Calculated properties

Tb₄O₄S₃ (Amm2), start: r²SCAN by GW (G0W0@r2SCAN) (remark: 4f levels left out) -> computed band gap 3.80 eV
NaDyS₂ (R3̄m) by HSE06 (remark: 4f levels left out) -> computed band gap 3.16 eV
LiSn₃AsTe₅ (R3m) by HSE06 -> computed band gap 0.00 eV
SiAsS (P-1) by TASK -> computed band gap 1.94 eV
Na₂CuF₄ (P2₁/c) by r2SCAN+U -> computed band gap 3.11 eV
Tm₃B₅O₁₂ (Pmna) by DD-r2SCANH (remark: 4f levels left out) -> computed band gap 8.69 eV
CaYTl (P6₃/mmc) by r2SCAN -> computed band gap 0.00 eV
ordered SnSe₀.₅S₀.₅ (P2₁/m) by r2SCAN+rVV10 -> computed band gap 0.78 eV
Mg₂ZnTe₃ (Cmc2₁) by r2SCAN -> computed band gap 2.72 eV
Al₄(P₂S₆)₃ (C2) by HSE06 -> computed band gap 3.21 eV
Sr2CdWO6 (P21/c) by HSE06 -> computed band gap 4.74 eV
Na5InO4 (Pmmn) by HSE06 -> computed band gap 3.30 eV
YFe₅B₂ (Immm) by r2SCAN -> computed band gap 0.00 eV
KY₂CuS₄ (Cmcm) by HSE06 -> computed band gap 1.94 eV
vanadium(IV) oxide(M1) by HSE06 -> computed band gap 1.25 eV [experimental value: optical gap = 0.6 eV (monoclinic M1, insulating phase)]
wolframite-type MgWO4 (P2/c) by r2SCAN+U -> computed band gap 3.95 eV [experimental value: band gap = 4.06 eV (wolframite, direct, optical absorption)]